According to r²SCAN, an O atom (bonded to 1 In and 2 Ga; 3.39 Å from the defect) at interstitial H (charge +1; as a hydroxyl; nearest metals Ga at 2.4 Å, Ga at 2.6 Å, In at 2.7 Å, Ga at 2.8 Å and Ga at 3.0 Å) in amorphous multicomponent oxide with In, Ga and Zn cations in a mole ratio of 2:3:1 (remark: not checked against measurements; a learned potential made the glass; without the cell's charged background, about 0.2 eV higher per unit of positive charge; with the core hole its sign may differ) has an initial-state O 1s binding-energy shift (relative to its element's mean in the defect-free film) of 0.41 eV and an initial-state O 1s binding-energy shift (relative to the same atom without the defect) of -0.10 eV.
At the r²SCAN level, an O atom (bonded to 2 In and 2 Zn; 3.07 Å from the defect) at interstitial H (charge +1; as a hydroxyl; nearest metals Zn at 2.4 Å, Ga at 2.6 Å, Zn at 2.6 Å, Zn at 2.7 Å and In at 2.8 Å) in amorphous In-Ga-Zn oxide (In:Ga:Zn = 5:1:6) (remark: not checked against measurements; a learned potential made the glass; without the cell's charged background, about 0.2 eV higher per unit of positive charge; with the core hole its sign may differ) shows an initial-state O 1s binding-energy shift (relative to its element's mean in the defect-free film) of 0.24 eV and an initial-state O 1s binding-energy shift (relative to the same atom without the defect) of 0.02 eV.
At the r²SCAN level, an O atom (bonded to 1 Ga and 3 Zn; 2.93 Å from the defect) at an O vacancy holding two H (charge 0; as two H on metals; the missing O was bonded to 1 Ga and 3 Zn; nearest metals Ga at 1.6 Å, Zn at 2.1 Å, Zn at 2.2 Å, Zn at 2.7 Å and Zn at 3.4 Å) in amorphous multicomponent oxide with In, Ga and Zn cations in a mole ratio of 1:3:6 (remark: not checked against measurements; a learned potential made the glass; with the core hole its sign may differ) shows an initial-state O 1s binding-energy shift (relative to its element's mean in the defect-free film) of 0.26 eV and an initial-state O 1s binding-energy shift (relative to the same atom without the defect) of -0.04 eV.
According to r²SCAN, an O atom (bonded to 2 Ga and 1 Zn; to 2 Ga and 2 Zn without the defect; 2.70 Å from the defect) at an O vacancy (charge +2; the missing O was bonded to 2 Ga and 1 Zn; nearest metals Ga at 2.0 Å, Ga at 2.4 Å, Zn at 2.7 Å, Ga at 3.5 Å and Ga at 3.7 Å) in amorphous ternary oxide containing gallium and zinc in a mole ratio of 1 to 1 (remark: not checked against measurements; a learned potential made the glass; without the cell's charged background, about 0.2 eV higher per unit of positive charge; with the core hole its sign may differ) has an initial-state O 1s binding-energy shift (relative to its element's mean in the defect-free film) of 0.04 eV and an initial-state O 1s binding-energy shift (relative to the same atom without the defect) of 0.00 eV.